Computed values

At the r2SCAN+U shifted to the HSE06 gap level, Ca2MnAl2Si3O12(OH) in P2_1/m shows a static refractive index n(0) of 1.72, an ε_inf of 2.97, a refractive index at 589 nm of 1.74, a long-wavelength birefringence of 0.064, a birefringence value (Δn) at λ = 589 nm of 0.076 and a reciprocal dispersive power of 43. At the r2SCAN+rVV10 shifted to the HSE06 gap level, KPrTe2 in R-3m shows a static refractive index n(0) of 2.50, an ε_inf of 6.25, a refractive index at 589 nm of 2.83, a long-wavelength birefringence of 0.179, a birefringence value (Δn) at λ = 589 nm of 0.331 and an energy at which direct absorption first reaches 1 per micrometre of 2.66 eV. At the r2SCAN shifted to the HSE06 gap level, ScGaS3 in Pnma shows a static refractive index n(0) of 2.35, an ε_inf of 5.52, a refractive index at 589 nm of 2.49, a long-wavelength birefringence of 0.089, a birefringence value (Δn) at λ = 589 nm of 0.114 and a reciprocal dispersive power of 13. At the r2SCAN shifted to the HSE06 gap level, Rb2ZrCl2F4 in C2/m shows a static refractive index n(0) of 1.56, an ε_inf of 2.43, a refractive index at 589 nm of 1.58, a long-wavelength birefringence of 0.077, a birefringence value (Δn) at λ = 589 nm of 0.086 and a reciprocal dispersive power of 53. According to r2SCAN shifted to the HSE06 gap, Nb2Ru3Ge2 in R3m has a static refractive index n(0) of 4.84, an ε_inf of 23.5, a refractive index at 589 nm of 6.99, a long-wavelength birefringence of 0.080, a birefringence value (Δn) at λ = 589 nm of 0.104 and an energy at which direct absorption first reaches 1 per micrometre of 1.44 eV. According to r2SCAN shifted to the HSE06 gap, Li4NdHo3Se8 in R-3m has a static refractive index n(0) of 2.48, an ε_inf of 6.16, a refractive index at 589 nm of 2.66, a long-wavelength birefringence of 0.112, a birefringence value (Δn) at λ = 589 nm of 0.154 and an energy at which direct absorption first reaches 1 per micrometre of 3.34 eV. According to r2SCAN shifted to the HSE06 gap with spin–orbit coupling, Tl6CdI2Br6 in Fm-3m has a static refractive index n(0) of 2.19, an ε_inf of 4.80, a refractive index at 589 nm of 2.36, an energy at which direct absorption first reaches 1 per micrometre of 2.68 eV, a calculated energy difference ΔE (absorption onset minus band gap) of 0.18 eV and an energy at which direct absorption first reaches 10 per micrometre of 3.23 eV. At the r2SCAN+rVV10 shifted to the HSE06 gap level, C18H54B2P2Si4 in P-1 shows a static refractive index n(0) of 1.64, an ε_inf of 2.68, a refractive index at 589 nm of 1.66, a long-wavelength birefringence of 0.016, a birefringence value (Δn) at λ = 589 nm of 0.018 and a reciprocal dispersive power of 51. According to r2SCAN+U shifted to the HSE06 gap, V4O7F5 in P1 has a static refractive index n(0) of 2.12, an ε_inf of 4.48, a refractive index at 589 nm of 2.23, a long-wavelength birefringence of 0.394, a birefringence value (Δn) at λ = 589 nm of 0.470 and an energy at which direct absorption first reaches 1 per micrometre of 2.55 eV. According to r2SCAN+U shifted to the HSE06 gap, ZnNiF4 in Cmmm has a static refractive index n(0) of 1.53, an ε_inf of 2.34, a refractive index at 589 nm of 1.54, a long-wavelength birefringence of 0.029, a birefringence value (Δn) at λ = 589 nm of 0.030 and a reciprocal dispersive power of 74. At the r2SCAN+U shifted to the HSE06 gap level, AgZnNiF6 in C2/c shows a static refractive index n(0) of 1.78, an ε_inf of 3.17, a refractive index at 589 nm of 2.02, a long-wavelength birefringence of 0.108, a birefringence value (Δn) at λ = 589 nm of 0.178 and an energy at which direct absorption first reaches 1 per micrometre of 2.27 eV. At the r2SCAN shifted to the HSE06 gap level, Al2(B3O7)(OH) in Pnma shows a static refractive index n(0) of 1.47, an ε_inf of 2.16, a refractive index at 589 nm of 1.48, a long-wavelength birefringence of 0.064, a birefringence value (Δn) at λ = 589 nm of 0.066 and a reciprocal dispersive power of 78.